Calculated properties

* BiNb3O10 [P-1, No. 2]: r²SCAN enthalpy of formation -2.3 eV atom⁻¹
* Ba2BiInS5 [Pnma]: r2SCAN+rVV10 enthalpy of formation -1.5 eV atom⁻¹
* KNa2In(PO4)2 [P-3]: r2SCAN+rVV10 enthalpy of formation -2.4 eV atom⁻¹
* Ta3RhGe2C [F-43m]: r²SCAN enthalpy of formation -0.3 eV atom⁻¹
* Tl2ReO6 [P4_2/mnm, No. 136]: r²SCAN enthalpy of formation -1.2 eV atom⁻¹
* Pb2WO5 [Cc, No. 9]: r2SCAN+rVV10 enthalpy of formation -1.9 eV atom⁻¹
* Hf15Ti4C16As4 [P-3m1, No. 164]: r2SCAN+rVV10 enthalpy of formation -1.1 eV atom⁻¹
* romarchite (SnO): HSE06+D3 enthalpy of formation -1.3 eV atom⁻¹; vs experimental value: formation enthalpy -286 kJ/mol (tetragonal)
* Zr5Sb3N [P6_3/mcm, No. 193]: r²SCAN enthalpy of formation -1.0 eV atom⁻¹
* Cd2Sn7Te10 [P-3m1]: r²SCAN enthalpy of formation -0.3 eV atom⁻¹
* TiVGaC [Pnma, No. 62]: r²SCAN enthalpy of formation -0.7 eV atom⁻¹
* AgCuU2V2O12 [P2_1/c, No. 14]: r²SCAN enthalpy of formation -2.5 eV atom⁻¹
* MgB2C [Cmcm, No. 63]: r²SCAN enthalpy of formation -0.1 eV atom⁻¹
* Cu3Sc5In2S10 [P2/m, No. 10]: r2SCAN+rVV10 enthalpy of formation -1.5 eV atom⁻¹
* theta-Al2O3: r²SCAN enthalpy of formation -3.3 eV atom⁻¹; vs experimental value: Al2O3 (phase not stated): formation enthalpy -1676 kJ/mol (298.15 K)
* BaAl2O(BO3)2 [Cmcm, No. 63]: r²SCAN enthalpy of formation -3.0 eV atom⁻¹
* AlV4SiO8 [F-43m]: r²SCAN enthalpy of formation -2.7 eV atom⁻¹
* Sc4BiSb3 [Pm-3m]: r²SCAN enthalpy of formation -1.0 eV atom⁻¹
* Hg2ScIn3Sn2S12 [C2/m, No. 12]: r2SCAN+rVV10 enthalpy of formation -0.8 eV atom⁻¹
* Ca16Si3Sb2Te7 [Pm, No. 6]: r2SCAN+rVV10 enthalpy of formation -1.3 eV atom⁻¹
* MnP-type RuP: r²SCAN enthalpy of formation -0.6 eV atom⁻¹
* Mg3Zn5Pt4O16 [Cm, No. 8]: HSE06 enthalpy of formation -1.4 eV atom⁻¹
* SbTe2 [C2/m]: r2SCAN+D4 enthalpy of formation -0.1 eV atom⁻¹
* Sc2HfGeSe6 [R-3, No. 148]: r²SCAN enthalpy of formation -1.4 eV atom⁻¹